First-principles data

hexagonal Pd2Si (palladium silicide) (P-62m, hexagonal), Li interstitial (Li_i) / optB86b-vdW on r2SCAN geometries (remark: not checked against measurements) / dissolution energy of Li, referenced to bulk Li: -0.23 eV
OH-terminated amorphous InGaZnO4 (6.9 OH nm⁻²), band of the bend of OH bonded to Al and In (one mode per cell) at the reacting site before the step O-H* + O-AlMe2* → (O)2AlMe* + CH4 (earlier: AlMe3 monomer binds at O-H and loses Me as CH4), 1.2 nm² cell / r2SCAN+rVV10 (remark: not checked against measurements; one small patch, and a learned potential made the glass; noisy force constants) / IR band intensity per simulation cell (electric field along the surface normal): 74 km/mol
orthorhombic IrSi (iridium silicide) (Pnma, orthorhombic), Nb_i migration, axes b < a < c / RPBE on r2SCAN geometries (remark: not checked against measurements) / E_m along [010]: 1.58 eV / 3D migration barrier: 1.85 eV / formation energy of the highest transition state for Nb migration, referenced to bulk Nb: 3.53 eV / ΔE (true interstitial − most stable form, on a host atom's site): 0.89 eV / activation energy for migration as a true interstitial, with no stop on a host atom's site: 0.69 eV
amorphous-phase Ni72Al18O10, melt-quenched, begun with parallel moments, atoms at rest, two spin channels in parallel / r2SCAN + Kubo-Greenwood on PBEsol geometries (remark: the same calculation in PBEsol missed its lab check on glasses; spin mixing could raise it; its elements have begun to separate, so it may depend on the cell's size; this functional tends to overestimate metals' moments; a learned potential made the glass) / residual electrical resistivity ρ_res: 95.4 micro-ohm cm
Sn-doped Σ7 (0001) twist grain boundary in hcp Ru, one solute atom per 1.33 nm² / DFT-PBEsol (remark: only its sign in r2SCAN was checked against measurements) / Rice-Wang ΔW_sep per solute, most favorable free-surface site on either side of the fracture (< 0 embrittling): -1.83 eV
gaseous TeF6, name: tellurium hexafluoride / ωB97M-V//ωB97X-D3(BJ) (remark: not checked against measurements; unsure, as CCSD(T) disagrees) / vertical electron affinity (VEA): 1.70 eV / vertical detachment energy (VDE) of the anion: 4.24 eV
gallium zinc oxide (amorphous, 1 Ga per 2 Zn), Ga atom (bonded to 4 O; 3.89 Å from the defect) at interstitial H (charge -1; as H on metal; nearest metals Ga at 1.6 Å, Zn at 2.9 Å, Zn at 3.1 Å, Ga at 3.2 Å and Zn at 3.4 Å) / DFT (r2SCAN) (remark: not checked against measurements; a learned potential made the glass; usually not the lowest form at this charge; without the cell's charged background, about 0.2 eV higher per unit of positive charge; with the core hole its sign may differ) / initial-state chemical shift of the Ga 1s binding energy from its mean in the defect-free film: 0.48 eV / Ga 1s binding energy shift without final-state effects, relative to the same atom in the absence of the defect: 0.01 eV
OH-terminated α-cristobalite SiO2(101) with 4.9 single Si-OH groups per nm², band of the rock of CH2 bonded to two C (mixed with the skeletal bend at Ir bonded to four C and two O; Ir-C stretch of CH bonded to two C and Ir; the 5th highest in wavenumber of 5 such; one mode per cell) at the reacting site after the step O-H* + Ir(EtCp)(cod) → O-Ir(cod)* + EtCpH (cod = 1,5-cyclooctadiene), 1.6 nm² cell / rev-vdW-DF2 (remark: not checked against measurements; the product may have lower forms; less sure, as it couples to atoms that were held) / IR band intensity per simulation cell (electric field along the surface normal): 0.5 km/mol